Computed values

DFT-HSE06 predicts that Ba2Au3Ga in No. 25 has an energy of formation of -0.7 eV per atom.

AM05 gives YZnSbO in No. 129 (remark: doubtful: it includes the strain energy of another functional's geometry) an energy of formation of -1.7 eV per atom.

AM05 gives PdNiGe in No. 129 an energy of formation of -0.5 eV per atom.

TPSS gives Ag2B2Te3Se in No. 5 an energy of formation of 0.2 eV per atom.